Computed values

| crystal | system | functional | remark | result |
|---|---|---|---|---|
| luzonite-type AlAs4Ga3 | Cd incorporated on the Al sublattice (Cd_Al), an ordered alloy | HSE06 hybrid DFT | - | nearest-neighbour distance dNN of Cd (neighbour: As), charge 0 2.56 Å; Cd dopant offset from the lattice site at q = 0 0.04 Å; nearest-neighbour distance dNN of Cd (neighbour: As), charge -1 2.57 Å; Cd dopant offset from the lattice site at q = -1 0.01 Å |
| reaction chd* → cyclo[CH2CHCHCHCHCH]* + H* on Rh(111) precovered with 1.3 hfac per nm² | 1.57 nm² cell, chd: 1,3-cyclohexadiene, hfac: hexafluoroacetylacetonate | rev-vdW-DF2 | this method missed its lab check on clean surfaces' barriers | activation barrier relative to the adsorbed reactant 0.25 eV |